DFT results

According to DFT-LDA, monoclinic ordered Si0.5Ge0.5 (P2_1/m) (+2% biaxial strain in the (001) plane) has a mh* (harmonic average over directions) of 0.148 m_e, an elastic strain energy of 9.900 meV atom⁻¹ and a mean in-plane stress (negative in compression) of 3.743 GPa. According to r²SCAN, LaAlTa2O8 (C2) (-1% biaxial strain in the (100) plane) (remark: doubtful) has a mh* (harmonic average over directions) of 1.656 m_e. According to GFN1-xTB (tight binding), Mo4SSe7 (P3m1) (-0.5% biaxial strain in the (0001) plane) (remark: doubtful: it relaxed to a cell whose proportions differ from the given one's by over 8%) has a mh* (harmonic average over directions) of 1.449 m_e, an elastic strain energy of 0.484 meV atom⁻¹ and a mean in-plane stress (negative in compression) of -0.792 GPa. According to DFT-LDA, monoclinic Sc2TaNbO8 (P2) (+2.25% shear strain between [010] and [100]) (remark: doubtful) has a mh* (harmonic average over directions) of 2.992 m_e.